crystal; space group; theory; remark; result
zirconium nickel silicide ZrNiSi2; Pmn2_1; PET-OMat-S (machine-learned potential); -; "shear modulus (VRH average) 63.83 GPa; Hill Young's modulus EH 166.1 GPa"
stannous tungstate; I4_1md; PET-OMat-S (machine-learned potential); doubtful: the cell is unstable against strain in DFT; "shear modulus (VRH average) 74.83 GPa; Hill Young's modulus EH 199.3 GPa; Voigt-Reuss-Hill Poisson ratio ν_VRH 0.332; longitudinal sound velocity vl (polycrystalline) 6.042 km s⁻¹; polycrystalline shear wave velocity 3.033 km s⁻¹; θD from the mean sound velocity 436.7 K"
ZnHg2S2Se; P1; PET-OMAD-S (machine-learned potential); -; "shear modulus (VRH average) 19.34 GPa; Hill Young's modulus EH 52.40 GPa; max. Γ phonon freq. (computed cell) 302.3 1/cm; mixing energy relative to Hg3S2Se and Zn3S2Se in the Cm structure 7.670 meV per atom"
PbSi5C6; Cm; PET-MAD-S 1.6 (machine-learned potential); -; "shear modulus (VRH average) 145.8 GPa; Hill Young's modulus EH 349.9 GPa; max. Γ phonon freq. (computed cell) 876.3 1/cm; Voigt-Reuss-Hill Poisson ratio ν_VRH 0.200; longitudinal sound velocity vl (polycrystalline) 8.784 km s⁻¹; polycrystalline shear wave velocity 5.380 km s⁻¹"
Ba2CoNiO5; P4/mmm; SevenNet-0 (machine-learned potential); -; "shear modulus (VRH average) 37.80 GPa; Hill Young's modulus EH 100.8 GPa; C11 162.4 GPa; C12 41.06 GPa; C13 88.98 GPa; C33 162.8 GPa"
In3PAsSb; Cm; DFT (PBEsol); -; "shear modulus (VRH average) 26.17 GPa; Hill Young's modulus EH 67.76 GPa; Voigt-Reuss-Hill Poisson ratio ν_VRH 0.294; Vickers hardness predicted by an empirical model 3.952 GPa; longitudinal sound velocity vl (polycrystalline) 4.055 km s⁻¹; polycrystalline shear wave velocity 2.189 km s⁻¹"
strontium magnesium selenide Sr3MgSe4; Pm-3m; PET-OMAD-S (machine-learned potential); -; "shear modulus (VRH average) 28.02 GPa; Hill Young's modulus EH 69.93 GPa; max. Γ phonon freq. (computed cell) 172.7 1/cm; Voigt-Reuss-Hill Poisson ratio ν_VRH 0.248; longitudinal sound velocity vl (polycrystalline) 4.314 km s⁻¹; polycrystalline shear wave velocity 2.497 km s⁻¹"
magnesium cadmium zinc selenide MgCdZn8Se10; Pm; PET-OMAD-S (machine-learned potential); -; "shear modulus (VRH average) 24.25 GPa; Hill Young's modulus EH 63.95 GPa; max. Γ phonon freq. (computed cell) 312.6 1/cm; mixing energy relative to CdZn4Se5 and MgZn4Se5 in the Cm structure -0.412 meV per atom; Voigt-Reuss-Hill Poisson ratio ν_VRH 0.319; longitudinal sound velocity vl (polycrystalline) 4.196 km s⁻¹"